DFT results

formula; case; method; remark; coating thickness t (highest atom of the surface before coating to highest atom of the monolayer, H ignored) [angstrom]
bare W(110); ordered monolayer of the carboxylic acid C13H23F3O2 (R-COOH → RCOO* + ½ H2, R = 12,12,12-trifluorododecyl), 3.54 molecules per nm², 1 per cell; rev-vdW-DF2; "this kind of calculation missed its lab check; a carboxylate has bent over, and binds through its carbon too"; 12.9
wurtzite ZnO, clean (10-10) surface; ordered monolayer of the amine C18H39N (R-NH2 → RNH2*, R = octadecyl), molecular coverage 3.98 nm⁻², 2 per periodic cell; rev-vdW-DF2; this kind of calculation missed its lab check; 17.2